| Formula | Space group | Case | Method | Calculated E_g [eV] | expt. |
|---|---|---|---|---|---|
| Al7P3As4 | No. 160 | in the unit cell of Ga7P3As4 | HISS | 2.22 | - |
| rhombohedral BaTiO3 | No. 160 | - | r2SCAN meta-GGA | 2.72 | BaTiO3 (tetragonal, P4mm): band gap 3.26 eV (298 K) |
| HfSnSe4 | No. 164 | (2+2) SL | HSE12 | 1.41 | - |
| YSi2TaO8 | No. 119 | - | HSE06 hybrid DFT | 5.09 | - |